DFT results

Ag4HgGe2S7 (space group Cc, monoclinic) by DFT (r2SCAN) -> splitting of the top two valence bands 0.07 eV
NaLiAs2S4 (space group P1, triclinic) by DFT (r2SCAN) -> splitting of the top two valence bands 0.22 eV
thallium tin bromide TlSn2Br5 (space group I4/mcm, tetragonal) by r2SCAN+rVV10 -> splitting of the top two valence bands 0.03 eV
Rb3(SeO4)F (space group P-43m, cubic) by DFT (r2SCAN) -> splitting of the top two valence bands 0.00 eV
BaSrTeSe (space group R3m) by r2SCAN+rVV10 -> splitting of the top two valence bands 0.00 eV
C12H24AgI3S6 (space group C2/m, monoclinic) by r2SCAN+rVV10 -> splitting of the top two valence bands 0.30 eV
rubidium thallium fluoride RbTlF2 (space group Pmc21, orthorhombic) by DFT (r2SCAN) -> splitting of the top two valence bands 0.23 eV
holmium mercury oxide Ho2HgO4 (space group C2/m, monoclinic) by DFT (r2SCAN) -> splitting of the top two valence bands 0.03 eV
kotoite-type Cd3(BO3)2 by DFT (r2SCAN) -> splitting of the top two valence bands 0.52 eV
Sr2OClF (space group C2/m, monoclinic) by DFT (r2SCAN) -> splitting of the top two valence bands 0.00 eV
sodium silver zirconium sulfide NaAgZrS3 (space group P21/m, monoclinic) by DFT (r2SCAN) -> splitting of the top two valence bands 0.10 eV
CuRhS2 (space group R-3m) by DFT (r2SCAN) -> splitting of the top two valence bands 0.00 eV
Sr2ZnWO6 (space group Fm-3m) by DFT (r2SCAN) -> splitting of the top two valence bands 0.00 eV
K2MgSiTe4 (space group I-42m, tetragonal) by r2SCAN+rVV10 -> splitting of the top two valence bands 0.13 eV
Ba3YAs3 (space group P21/c) by r2SCAN+rVV10 -> splitting of the top two valence bands 0.00 eV
lithium scandium oxide Li5ScO4 (space group P2/m, monoclinic) by DFT (r2SCAN) -> splitting of the top two valence bands 0.00 eV
CaBr2·6H2O (space group P321, trigonal) by r2SCAN+rVV10 -> splitting of the top two valence bands 0.00 eV
Ba4N2BrCl (space group R-3m, rhombohedral) by r2SCAN+rVV10 -> splitting of the top two valence bands 0.01 eV
hydrodresserite (BaAl2(CO3)2(OH)4·3H2O) by r2SCAN+rVV10 -> splitting of the top two valence bands 0.00 eV
rubidium magnesium zinc fluoride Rb2MgZnF6 (space group P4/mmm, tetragonal) by DFT (r2SCAN) -> splitting of the top two valence bands 0.52 eV
SbO(AsO4) (space group C2/c, monoclinic) by DFT (r2SCAN) -> splitting of the top two valence bands 0.10 eV
Tl2HgSiTe4 (space group I-42m, tetragonal) by r2SCAN+rVV10 -> splitting of the top two valence bands 0.34 eV
Na5ClF4 (space group C2/m, monoclinic) by DFT (r2SCAN) -> splitting of the top two valence bands 1.06 eV
K2SbB3O8 (space group P21/c) by DFT (r2SCAN) -> splitting of the top two valence bands 0.00 eV